Computed values

NH2/NH-terminated amorphous Si3N4 (4.3 NH2/nm², 4.3 NH/nm²), reaction N-H* + MoO2(acac)2 → N-MoO2(acac)* + Hacac (MoO2(acac)2 = bis(acetylacetonato)dioxomolybdenum) at a full inhibitor layer of acetylacetone (enol) (bound by Hacac + NH2* → C5H7O2* + NH3; 3.4 per nm²), less one molecule per cell,, 1.16 nm² periodic slab, gas held at 10 Pa / transition-state theory on optB88-vdW//r2SCAN+rVV10 (remark: not checked against measurements; its edge-sharing tetrahedra may be unusually reactive; one patch of a glass that a learned potential made; the slab has a lower form; with estimated vibrations) / log10 of the reverse rate constant in s⁻¹ (250 °C) 3.9 / log10 of the reaction probability per collision (250 °C) -14.0
(Ga, H) co-doped rutile TiO2 (1 Ti-site Ga and 1 interstitial H in 8 f.u.), most stable configuration found, fully relaxed cell, P1 symmetry, parent rutile axes a ≤ b, monodomain response at 0 K and fixed strain / DFT (PBEsol) (remark: the same calculation in r2SCAN+rVV10 missed its lab check; the cell is polar, so this may be a frozen ferroelectric's response; undoped rutile TiO2 comes out much too soft) / permittivity between fields of ±1 MV/cm (along b) 137 / polarization induced by 1 MV/cm (along b, in the stiffer sense) 11.57 μC/cm² / energy density stored at 1 MV/cm (along b, in the stiffer sense) 4.73 J/cm³ / polarization induced by 1 MV/cm (along b, in the softer sense) 12.58 μC/cm² / energy density stored at 1 MV/cm (along b, in the softer sense) 5.57 J/cm³
(101) surface of α-cristobalite SiO2 with a single-silanol density of 4.9 nm⁻², F atom (bonded to Sn; accepting an H bond from O; one of 2 alike) of intact adsorbed SnF4, coverage 0.61 × 10¹⁴ cm⁻² / PBEsol ΔSCF on r2SCAN+rVV10 geometries (remark: its lab check passed, but had no case like this) / core-level F 1s binding energy (from the vacuum level of the adsorbate-free surface, calibrated to one measured line) 690.94 eV
wet-etch step in which aqueous OH⁻ breaks the Si-O bond of the SiO2 cluster model SiF3-OSi(OH)F2, 3 added explicit waters, c(etchant) = 1 mol/L, associative path instead of the lowest path located / r2SCAN-D4/SMD//B3LYP-D4 (remark: this method missed its lab check; rough, as a constrained structure stands in for a saddle) / Gibbs energy barrier at 25 °C (largest rise from the reactants or any minimum reached first) 60.2 kJ/mol
hydroxyl-covered (111) facet of bixbyite-structured In2O3 carrying 3.4 bridged OH groups per square nanometer, after taking up 2.3 HCl per square nanometer, 1.78 nm² surface cell / r2SCAN+rVV10 (remark: a rebuilt layer, which a real surface needn't reach) / mean Bader charge (added Cl bonded to 2 In) -0.68 e / mean Cl-In bond length (added Cl bonded to 2 In) 2.703 Å
gas-phase reaction TiCl4(PMe3) → TiCl4 + PMe3 / r2SCAN-D4//PBE0-D3(BJ) (remark: not checked against measurements) / bond dissociation enthalpy at 298 K 79.0 kJ/mol
zinc-blende GaAs (space group F-43m), interstitial Pd / DFT (r2SCAN) / Bader charge of the Pd atom (defect charge 0) -0.33 e
dissociative (e,2e) reaction of gas-phase HOCl leading to neutral OH and the Cl⁺ ion / PBE0-D3(BJ)//ωB97X-D3(BJ) (remark: not checked against measurements) / thermochemical threshold energy at 0 K 15.29 eV
disilicon dinitride oxide (space group Cmc21), Ir_Si / r2SCAN with HSE06 band edges (remark: a charge may not be stable; the carriers may be the host's own) / highest stable charge 2 e
bare, unpassivated (0001) surface of the α polymorph of Al2O3, C atom (in C2H3O2; bonded to 2 O and C) of reacted acetic acid (split into C2H3O2 (on Al) and H (on O)), coverage 0.73 × 10¹⁴ cm⁻² / HSE06 ΔSCF on r2SCAN+rVV10 geometries (remark: not checked against measurements; other products may be lower; less sure, as electrons probably drifted into a level that the hole pulls down) / core-level C 1s binding-energy shift (relative to C bonded to 2 O and C in gaseous AcOH) -1.19 eV
gaseous TeOF, name: fluorooxotellurium / ωB97X-D3(BJ) / harmonic wavenumber (mode 1 of 3 in ascending order) 246 cm-1 / harmonic wavenumber (mode 2 of 3 in ascending order) 628 cm-1 / harmonic wavenumber (mode 3 of 3 in ascending order) 908 cm-1
unimolecular decomposition FeI2(CO)⁻ → CO + FeI2⁻ in vacuum / ωB97M-V//ωB97X-D3(BJ) (remark: not checked against measurements) / dissociation energy at 0 K 0.75 eV
Cl out-diffusion at the Al-terminated θ-CuAl2(001) surface, 1.4 Cl/nm², most stable site at 2.15–4.3 Å depth → most stable site at depth ≤ 2.15 Å / rev-vdW-DF2 + harmonic transition-state theory (remark: not checked against measurements; metastable, as a structure with a displaced host atom lies lower) / log10 of the rate constant in s⁻¹ (200 °C) 5.9 / log10 of the rate constant in s⁻¹ (300 °C) 7.1 / log10 of the rate constant in s⁻¹ (400 °C) 7.9
Al-terminated CsCl-type NiAl(100) roughened by a half-monolayer strip of its own atoms between two straight steps, step-to-step spacing L ≈ 14.3 Å, 82 Å² periodic surface cell / r2SCAN + Boltzmann transport (remark: this method missed its lab check on pure metals) / diffuseness 1 - p of electron scattering (share of drift momentum lost, 0 if specular) 0.512 / added resistivity times thickness per surface of a thick film (averaged over current directions) 5.82 μΩ cm nm / added resistivity times thickness per surface of a thick film (current along [010], parallel to the steps) 4.67 μΩ cm nm / added resistivity times thickness per surface of a thick film (current along [001], across the steps) 6.97 μΩ cm nm
gaseous SbHF2, name: difluorohydridoantimony / ωB97M-V//ωB97X-D3(BJ) (remark: not checked against measurements) / vertical ionization energy 10.89 eV / adiabatic ionization energy (the cation is rearranged) 9.20 eV / adiabatic electron affinity 1.11 eV / anion vertical detachment energy 2.87 eV
reaction 13/2 Mo(s) + CH3CH(CH3)OH(g) → 3 Mo2C(s) + 1/2 MoO2(s) + 4 H2(g) / RPBE//rev-vdW-DF2 (remark: not checked against measurements) / electronic reaction energy -0.16 eV / reaction free energy with each gas at 1 bar (200 °C) -2.52 eV / reaction free energy with each gas at 1 bar (300 °C) -2.82 eV / reaction free energy with each gas at 1 bar (400 °C) -3.14 eV
B-doped ZnO (P63mc, 6.25% of Zn sites substituted, 2.6×10²¹ cm⁻³), periodically doped with neutral impurities, r2SCAN cell parameters from before doping, excluding SOC / DFT (r2SCAN) (remark: the same calculation in HSE06 missed its lab check; the mass is rough, as the band is strongly mixed) / optical effective mass of the electrons 0.695 m_e / unscreened plasma energy 2.29 eV
S in fcc Cu: grain-boundary diffusion, Σ9 (221)[1-10] symmetric tilt / RPBE (remark: the same calculation in r2SCAN missed its lab check) / activation energy including any defect formation (along [1-10]) 0.55 eV / activation energy including any defect formation (along [11-4]) 0.85 eV / activation energy in the easiest direction minus the bulk's -0.73 eV / activation energy in the easiest direction minus the bulk's, plus the segregation energy -1.34 eV
ruthenium aluminide (space group Pm-3m), freestanding 1.12 nm (111) film, 13 atomic layers, Al-terminated on both sides, ordered H adlayer of 6.5 atoms/nm² on the top surface / DFT (r2SCAN) / density of states at the Fermi level (per atom of the conductor) 0.932 states/(eV atom)
monoclinic hafnia (space group P21/c), P_O, O_3c site, defect charge +5, P relaxed to an interstitial-like position next to the vacated site, without scattering by free carriers, averaged over x, y and z / HSE06 (partly with r2SCAN force constants) + T-matrix and Boltzmann transport (remark: the same calculation in r2SCAN missed its lab check on dopants that give free carriers; the defect's scattering is probably a little low; the host's anharmonic force constants fit less well than usual) / threshold defect concentration (lowering the lattice thermal conductivity at 300 K by 10%) 1.8e+19 cm⁻³ / threshold defect concentration (lowering the lattice thermal conductivity at 300 K by 50%) 2.7e+20 cm⁻³
the gas-phase dissociative ionization e⁻ + AlF(OH)2 → Al(OH)2 + F⁺ + 2 e⁻ / CCSD(T)//ωB97X-D3(BJ) (remark: not checked against measurements) / thermochemical threshold energy at 0 K 24.13 eV
Ge-Si bond breaking by H2O in the water-solvated GeH2(SiH3)-SiH3 cluster model of SiGe, 3 additional explicit water molecules, pure water, direct pathway without an adduct / DLPNO-CCSD(T)/CBS//B3LYP-D4 plus ωB97M-V/SMD solvation (remark: this method missed its lab check; ωB97M-V's barriers for Ge and SiGe are far above those from measured etch rates) / Gibbs energy barrier at 25 °C (largest rise from the reactants or any minimum reached first) 211.4 kJ/mol / log10 of the Eyring rate per bond in s⁻¹ (25 °C, in pure water) -24.2
palladium monosilicide (space group Pnma), Si_i / DFT (r2SCAN) (remark: not checked against measurements; its lowest form is Si on Pd's site plus Pd interstitial) / effective formation energy (stoichiometric crystal at 300 °C) 2.47 eV / binding energy (positive if they attract) (Si on Pd's site and Pd interstitial) 1.07 eV
RhCp(CO)2 + CH3CH(CH3)OH thermal ALD of Rh on an Rh(111) substrate, doses: 10 Pa for 2 s then 100 Pa for 10 s, with 5 s purges / a mean-field microkinetic model on optB88-vdW//rev-vdW-DF2 (worse than guessing on published processes) (remark: this model missed its lab check; the model has no sink for the precursor's carbon, so any that stays limits growth; no growth of Rh, with solid C favoured; that may be false, as this functional puts deposition too far uphill) / net Rh growth per cycle (100 °C) 0.00 atoms/nm² / net Rh growth per cycle (200 °C) 0.00 atoms/nm² / net Rh growth per cycle (300 °C) 0.00 atoms/nm² / net Rh growth per cycle (400 °C) 0.00 atoms/nm²
GaEt3 adsorbed on Si0.5Ge0.5(100), with OH on each dimer's Si and H on its Ge, on alternate sides of the row, 0.82 intact molecules per nm² / r2SCAN+rVV10 (remark: one random arrangement of the alloy) / deformation energy of the surface 0.08 eV / deformation energy of the adsorbate 0.17 eV / interaction energy of the deformed adsorbate and surface -1.34 eV / nonlocal dispersion term of the adsorption energy -0.44 eV
vapor-phase elimination of atomic H from CH3Br to give CH2Br / r2SCAN-D4//ωB97X-D3(BJ) (remark: not checked against measurements) / bond dissociation energy at 0 K 4.04 eV
diamond cubic silicon (space group Fd-3m), B_i, defects of charge +1 at 1 × 10²⁰ cm⁻³, no scattering by free electrons or holes / HSE06 (partly with r2SCAN force constants) + T-matrix and Boltzmann transport (remark: the same calculation in r2SCAN missed its lab check on dopants that give free carriers; from a small supercell, whose images affect the defect strongly) / lattice thermal conductivity at 300 K (free paths limited by boundaries to 20 nm) 13.8 W/(m K) / lattice thermal conductivity at 300 K (free paths limited by boundaries to 100 nm) 28.3 W/(m K) / lattice thermal conductivity at 300 K (free paths limited by boundaries to 1000 nm) 54.9 W/(m K)
8-layer stack of H-MoTe2 in AbA BcB CaC AbA BcB CaC AbA BcB stacking, stacking listed bottom to top, anions in uppercase / r2SCAN+rVV10 (remark: not checked against measurements) / interlayer binding energy (per interface) 21.75 meV/Å² / electrostatic potential step (vacuum above minus below) -367.0 mV / out-of-plane 2D polarization (positive upward) -3.249 pC/m
Cl-covered InP(110) at a coverage of 10.9 Cl atoms/nm², starting from the clean surface, reaction Cl(g) → Cl(surface), 1.47 nm² surface cell / RPBE//r2SCAN+rVV10 (remark: r2SCAN+rVV10 missed its lab check on metals; a rebuilt layer, which a real surface needn't reach) / mean reaction energy (from zero up to this coverage) -2.58 eV
cubic MgO (210) slab model (rock salt, Fm-3m, 16 cation layers, no substrate), 2×1 lateral supercell (A = 39 Å²), top and bottom surfaces each carrying 2 HF / r2SCAN+rVV10 (remark: not checked against measurements) / mean cation Bader charge in cation layer 1 (counted from the surface, mean of both faces) 1.68 e / mean cation Bader charge in cation layer 2 (counted from the surface, mean of both faces) 1.69 e / mean cation Bader charge in cation layer 3 (counted from the surface, mean of both faces) 1.67 e / mean cation Bader charge in cation layer 4 (counted from the surface, mean of both faces) 1.67 e / mean cation Bader charge in cation layer 5 (counted from the surface, mean of both faces) 1.67 e / mean cation Bader charge in cation layer 6 (counted from the surface, mean of both faces) 1.67 e
a-InGaZnO (In:Ga:Zn = 2:1:3), O atom (neighbours Ga at 1.84 Å (which has 3 O), Zn at 2.00 Å (4 O), In at 2.40 Å (5 O), In at 2.46 Å (6 O); 2.54 Å from the defect) at an O vacancy (charge +1; the missing O was bonded to 1 Ga and 3 Zn; nearest metals Ga at 1.8 Å, Zn at 1.9 Å, Zn at 2.4 Å, Zn at 2.4 Å and Zn at 3.3 Å) / LAK on r2SCAN geometries (remark: not checked against measurements; a learned potential made the glass; it may ionize in a larger cell; this form is never the stable one in HSE06) / isotropic ¹⁷O hyperfine coupling -39.0 MHz / principal ¹⁷O hyperfine value (smallest in size) -28.8 MHz / principal ¹⁷O hyperfine value (middle in size) -28.9 MHz / principal ¹⁷O hyperfine value (largest in size) -59.3 MHz
Cu substituting for Ru in amorphous Ru50Zr50, site-averaged / DFT (r2SCAN) (remark: not checked against measurements; a learned potential made the glass; sites were chosen for an easy hop of the host's atom) / binding energy to a neighbouring Ru vacancy (positive if they attract) -0.14 eV / barrier to hop into a neighbouring Ru vacancy 1.00 eV